Computed values

In experiments on Pt2Si (I4/mmm), the formation enthalpy is -213 kJ/mol (298 K). When hexagonal Pt2Si in P-62m is calculated with revTPSS (remark: doubtful: it includes the strain energy of another functional's geometry), the formation energy is -0.7 eV atom⁻¹.

When Ge3Sn5 in R3m is calculated with GFN1-xTB (tight binding) (remark: without LO-TO splitting), the top zone-centre optical mode is 232 cm^-1.